First-principles data

Within SevenNet-0 (machine-learned potential), Li4ZnN2 [R-3m] is found to have a Voigt–Reuss–Hill shear modulus of 39.20 GPa, an E_Hill of 98.64 GPa, a stiffness matrix element C11 of 115.2 GPa, a stiffness matrix element C12 of 31.56 GPa, a stiffness matrix element C13 of 31.56 GPa and a stiffness matrix element C33 of 213.5 GPa.
Sc4Zn3Ga [R-3m] was studied in PET-MAD-S 1.6 (machine-learned potential), where its Voigt–Reuss–Hill shear modulus equals 41.93 GPa, its E_Hill equals 105.6 GPa, its stiffness matrix element C11 equals 144.1 GPa, its stiffness matrix element C12 equals 46.35 GPa, its stiffness matrix element C13 equals 31.35 GPa and its stiffness matrix element C33 equals 150.8 GPa.
Within EAM (force field), PtAl7 [Fm-3m] is found to have a Voigt–Reuss–Hill shear modulus of 43.31 GPa, an E_Hill of 113.8 GPa, a stiffness matrix element C11 of 147.1 GPa, a stiffness matrix element C12 of 79.82 GPa, a stiffness matrix element C44 of 51.27 GPa and a VRH Poisson's ratio of 0.314.
Nb3Mo2Ru [P4/mmm] was studied in PET-OMAD-S (machine-learned potential), where its Voigt–Reuss–Hill shear modulus equals 70.22 GPa, its E_Hill equals 190.0 GPa, its stiffness matrix element C11 equals 344.4 GPa, its stiffness matrix element C12 equals 162.4 GPa, its stiffness matrix element C13 equals 137.3 GPa and its stiffness matrix element C33 equals 370.2 GPa.
ZrPd5As [P4/mmm] was studied in PET-OMat-S (machine-learned potential), where its Voigt–Reuss–Hill shear modulus equals 47.35 GPa, its E_Hill equals 128.1 GPa, its stiffness matrix element C11 equals 196.2 GPa, its stiffness matrix element C12 equals 115.9 GPa, its stiffness matrix element C13 equals 122.5 GPa and its stiffness matrix element C33 equals 191.0 GPa.
Within SevenNet-0 (machine-learned potential), ordered Al0.8Ga0.2N [Immm] is found to have a Voigt–Reuss–Hill shear modulus of 158.5 GPa, an E_Hill of 398.8 GPa, a VRH Poisson's ratio of 0.258, a polycrystalline P-wave velocity of 10.04 km/s, a transverse elastic wave velocity in the polycrystal of 5.737 km/s and a Debye temperature ΘD from the average sound velocity of 928.6 K.
In5GaAs6 [C222] was studied in PBEsol, where its Voigt–Reuss–Hill shear modulus equals 27.86 GPa, its E_Hill equals 71.95 GPa, its VRH Poisson's ratio equals 0.291, its empirically estimated Vickers hardness equals 4.207 GPa, its polycrystalline P-wave velocity equals 4.125 km/s and its transverse elastic wave velocity in the polycrystal equals 2.239 km/s.
Within PET-OMAD-S (machine-learned potential), KBaSeBr [P4/mmm] is found to have a Voigt–Reuss–Hill shear modulus of 14.76 GPa, an E_Hill of 36.94 GPa, a stiffness matrix element C11 of 50.06 GPa, a stiffness matrix element C12 of 26.89 GPa, a stiffness matrix element C13 of 4.78 GPa and a stiffness matrix element C33 of 52.43 GPa.
CaMn2NP [Cmcm] was studied in PET-OMat-S (machine-learned potential), where its Voigt–Reuss–Hill shear modulus equals 78.05 GPa, its E_Hill equals 195.4 GPa, its VRH Poisson's ratio equals 0.252, its polycrystalline P-wave velocity equals 6.840 km/s, its transverse elastic wave velocity in the polycrystal equals 3.939 km/s and its Debye temperature ΘD from the average sound velocity equals 555.7 K.
Within PBEsol, ordered Cd0.75Zn0.25S0.25Te0.75 [P3m1] is found to have a Voigt–Reuss–Hill shear modulus of 16.11 GPa, an E_Hill of 43.31 GPa, a stiffness matrix element C11 of 67.95 GPa, a stiffness matrix element C12 of 36.42 GPa and a stiffness matrix element C13 of 31.18 GPa.
HfFeIrAl [F-43m] was studied in PBEsol, where its Voigt–Reuss–Hill shear modulus equals 116.7 GPa, its E_Hill equals 296.9 GPa, its stiffness matrix element C11 equals 368.1 GPa, its stiffness matrix element C12 equals 141.7 GPa, its stiffness matrix element C44 equals 119.1 GPa and its VRH Poisson's ratio equals 0.272.
TiSi4C5 [I-4] was studied in r2SCAN, where its Voigt–Reuss–Hill shear modulus equals 132.7 GPa, its E_Hill equals 329.3 GPa, its stiffness matrix element C11 equals 359.0 GPa, its stiffness matrix element C12 equals 124.2 GPa and its stiffness matrix element C13 equals 149.6 GPa.
Within PET-MAD-S 1.6 (machine-learned potential), TaMoSi2 [Pmm2] (remark: doubtful: it relaxed to a cell whose proportions differ from the given one's by over 8%) is found to have a Voigt–Reuss–Hill shear modulus of 63.99 GPa, an E_Hill of 172.1 GPa, a VRH Poisson's ratio of 0.345, a polycrystalline P-wave velocity of 5.430 km/s, a transverse elastic wave velocity in the polycrystal of 2.644 km/s and a Debye temperature ΘD from the average sound velocity of 357.8 K.
Rb2LiIrCl6 [I4/m] was studied in PET-MAD-S 1.6 (machine-learned potential) (remark: doubtful), where its Voigt–Reuss–Hill shear modulus equals 15.81 GPa, its E_Hill equals 39.99 GPa, its stiffness matrix element C11 equals 51.56 GPa, its stiffness matrix element C12 equals 13.54 GPa, its stiffness matrix element C13 equals 20.16 GPa and its stiffness matrix element C33 equals 44.34 GPa.
Within PET-OMat-S (machine-learned potential), KNbTe2 [P-6m2] is found to have a Voigt–Reuss–Hill shear modulus of 24.03 GPa, an E_Hill of 61.22 GPa, a stiffness matrix element C11 of 82.62 GPa, a stiffness matrix element C12 of 38.94 GPa, a stiffness matrix element C13 of 21.49 GPa and a stiffness matrix element C33 of 78.84 GPa.
Within PET-MAD-S 1.6 (machine-learned potential), NaBaSF [P4/nmm] is found to have a Voigt–Reuss–Hill shear modulus of 23.13 GPa, an E_Hill of 58.66 GPa, a stiffness matrix element C11 of 88.52 GPa, a stiffness matrix element C12 of 15.20 GPa, a stiffness matrix element C13 of 27.17 GPa and a stiffness matrix element C33 of 64.48 GPa.
HfTiMnPt [P4mm] was studied in PET-OMat-S (machine-learned potential), where its Voigt–Reuss–Hill shear modulus equals 56.91 GPa, its E_Hill equals 153.6 GPa, its stiffness matrix element C11 equals 255.0 GPa, its stiffness matrix element C12 equals 106.2 GPa, its stiffness matrix element C13 equals 142.4 GPa and its stiffness matrix element C33 equals 243.6 GPa.
Within PBEsol, BeHg2Zn2Te5 [R3m] is found to have a Voigt–Reuss–Hill shear modulus of 19.54 GPa, an E_Hill of 51.52 GPa, a stiffness matrix element C11 of 73.38 GPa, a stiffness matrix element C12 of 31.82 GPa, a stiffness matrix element C13 of 31.01 GPa and a stiffness matrix element C33 of 93.31 GPa.
Cs3Li3Bi2 [R-3m] was studied in PBEsol, where its Voigt–Reuss–Hill shear modulus equals 4.75 GPa, its E_Hill equals 12.60 GPa, its stiffness matrix element C11 equals 20.88 GPa, its stiffness matrix element C12 equals 7.91 GPa and its stiffness matrix element C13 equals 8.07 GPa.
YPd2Si2 [I4/mmm] was studied in PET-OMAD-S (machine-learned potential), where its Voigt–Reuss–Hill shear modulus equals 52.53 GPa, its E_Hill equals 139.3 GPa, its stiffness matrix element C11 equals 190.9 GPa, its stiffness matrix element C12 equals 77.35 GPa, its stiffness matrix element C13 equals 118.7 GPa and its stiffness matrix element C33 equals 208.7 GPa.
Within PBEsol, Cu3Sc2AlO6 [C2/m] is found to have a Voigt–Reuss–Hill shear modulus of 54.98 GPa, an E_Hill of 147.7 GPa, a maximum phonon frequency at Γ (simulation cell) of 711.4 cm-1, a ΔE_mix vs. R-3m CuAlO2 and R-3m CuScO2 of 28.39 meV/atom, a VRH Poisson's ratio of 0.343 and a polycrystalline P-wave velocity of 6.944 km/s.
Within PET-OMAD-S (machine-learned potential), VHfTaC3 [Imm2] is found to have a Voigt–Reuss–Hill shear modulus of 157.6 GPa, an E_Hill of 393.6 GPa, a VRH Poisson's ratio of 0.249, a polycrystalline P-wave velocity of 6.379 km/s, a transverse elastic wave velocity in the polycrystal of 3.689 km/s and a Debye temperature ΘD from the average sound velocity of 553.8 K.
Within PET-MAD-S 1.6 (machine-learned potential), ordered MgLaCuSi1.5Ge0.5 [C2] is found to have a Voigt–Reuss–Hill shear modulus of 48.73 GPa, an E_Hill of 120.1 GPa, a VRH Poisson's ratio of 0.232, a polycrystalline P-wave velocity of 5.157 km/s, a transverse elastic wave velocity in the polycrystal of 3.046 km/s and a Debye temperature ΘD from the average sound velocity of 374.6 K.
ordered ZrPtGe0.5Si0.5 [R3m] was studied in SevenNet-0 (machine-learned potential), where its Voigt–Reuss–Hill shear modulus equals 20.29 GPa, its E_Hill equals 58.14 GPa, its stiffness matrix element C11 equals 171.0 GPa, its stiffness matrix element C12 equals 131.2 GPa, its stiffness matrix element C13 equals 129.9 GPa and its stiffness matrix element C33 equals 172.3 GPa.
Within MACE-MPA-0 (machine-learned potential), SrLu2S4 [Fd-3m] is found to have a Voigt–Reuss–Hill shear modulus of 13.44 GPa, an E_Hill of 37.42 GPa, a stiffness matrix element C11 of 67.63 GPa, a stiffness matrix element C12 of 52.63 GPa, a stiffness matrix element C44 of 19.86 GPa and a VRH Poisson's ratio of 0.392.
Within PBEsol, Cu2MgGeTe4 [I-42m] is found to have a Voigt–Reuss–Hill shear modulus of 19.53 GPa, an E_Hill of 52.01 GPa, a stiffness matrix element C11 of 68.71 GPa, a stiffness matrix element C12 of 44.84 GPa, a stiffness matrix element C13 of 42.79 GPa and a stiffness matrix element C33 of 66.13 GPa.
InGa2B2Sb5 [R3m] was studied in PBEsol, where its Voigt–Reuss–Hill shear modulus equals 29.65 GPa, its E_Hill equals 76.28 GPa, its stiffness matrix element C11 equals 92.54 GPa, its stiffness matrix element C12 equals 41.12 GPa, its stiffness matrix element C13 equals 34.97 GPa and its stiffness matrix element C33 equals 133.3 GPa.
MgSO4 [I41/amd] was studied in r2SCAN, where its Voigt–Reuss–Hill shear modulus equals 53.44 GPa, its E_Hill equals 136.9 GPa, its stiffness matrix element C11 equals 162.0 GPa, its stiffness matrix element C12 equals 31.46 GPa and its stiffness matrix element C13 equals 86.74 GPa.
SnGe2Si7 [R3m] was studied in PET-OMat-S (machine-learned potential), where its Voigt–Reuss–Hill shear modulus equals 48.85 GPa, its E_Hill equals 119.3 GPa, its stiffness matrix element C11 equals 142.1 GPa, its stiffness matrix element C12 equals 37.38 GPa, its stiffness matrix element C13 equals 32.15 GPa and its stiffness matrix element C33 equals 155.3 GPa.
Within PBEsol, In2Al2AsBi3 [P-4m2] is found to have a Voigt–Reuss–Hill shear modulus of 17.87 GPa, an E_Hill of 47.20 GPa, a stiffness matrix element C11 of 68.58 GPa, a stiffness matrix element C12 of 30.02 GPa, a stiffness matrix element C13 of 34.71 GPa and a stiffness matrix element C33 of 58.55 GPa.
Ti2PtAl5 [Cmmm] was studied in EAM (force field), where its Voigt–Reuss–Hill shear modulus equals 31.71 GPa, its E_Hill equals 86.15 GPa, its VRH Poisson's ratio equals 0.358, its polycrystalline P-wave velocity equals 5.163 km/s, its transverse elastic wave velocity in the polycrystal equals 2.426 km/s and its Debye temperature ΘD from the average sound velocity equals 320.0 K.
NaAgCdGeSe4 [I-4] was studied in PBEsol, where its Voigt–Reuss–Hill shear modulus equals 9.33 GPa, its E_Hill equals 25.98 GPa, its stiffness matrix element C11 equals 58.31 GPa, its stiffness matrix element C12 equals 38.95 GPa, its stiffness matrix element C13 equals 36.24 GPa and its stiffness matrix element C33 equals 38.41 GPa.